| Crystal | Space group | System | Method | Seebeck coefficient at 900 K (doping 1e+18 per cm³) [μV/K] | Seebeck coefficient at 900 K (doping 1e+19 per cm³) [μV/K] | Seebeck coefficient at 900 K (doping 1e+20 per cm³) [μV/K] | Seebeck coefficient at 900 K (doping 1e+21 per cm³) [μV/K] |
|---|---|---|---|---|---|---|---|
| BaY2Si2O7F2 | P-1 | electrons | r2SCAN+SOC | -678 | -480 | -287 | -124 |